{"formula": "intermetallic Ti7Ni6", "sg": "R-3m, #166", "case": "(10-11) surface plane, t_film = 12.3 Å", "xc": "SevenNet-l3i5 (machine-learned potential)", "surface energy γ [J m⁻²]": 1.55}
{"formula": "ZrPdAg", "sg": "I4mm", "case": "(110) surface, 7.4 Å film", "xc": "mBEEF", "remark": "doubtful: it includes the strain energy of another functional's geometry", "surface energy γ [J m⁻²]": 1.34}
{"formula": "intermetallic MgY2Rh3", "sg": "P-3m1, #164", "case": "(10-10) surface plane, t_film = 12.1 Å", "xc": "DFT-PBEsol", "surface energy γ [J m⁻²]": 1.68}
{"formula": "SrPt2CuSi2", "sg": "P-3m1", "case": "(10-10) surface, 10.8 Å film", "xc": "DFT-HSE06", "remark": "doubtful: it includes the strain energy of another functional's geometry", "surface energy γ [J m⁻²]": 1.61}
{"formula": "intermetallic Ti2Rh", "sg": "I4/mmm, #139", "case": "(0 0 1) surface plane, t_film = 9.7 Å", "xc": "DFT-HSE06", "remark": "doubtful: it includes the strain energy of another functional's geometry", "surface energy γ [J m⁻²]": 3.08}
{"formula": "Zr2FeSi2 (zirconium iron silicide)", "sg": "C2/m, #12", "case": "(0 1 0) surface plane, t_film = 3.9 Å", "xc": "DFT-HSE06", "remark": "doubtful: it includes the strain energy of another functional's geometry", "surface energy γ [J m⁻²]": 2.58}
{"formula": "Zr2ZnSi", "sg": "Amm2", "case": "(010) surface, 5.7 Å film", "xc": "vdW-DF3-opt2", "remark": "doubtful: it includes the strain energy of another functional's geometry", "surface energy γ [J m⁻²]": 2.33}
{"formula": "In5PAsSb3", "sg": "Imm2", "case": "(010) surface, 4.5 Å film", "xc": "optPBE-vdW", "remark": "doubtful: it includes the strain energy of another functional's geometry", "surface energy γ [J m⁻²]": 0.42}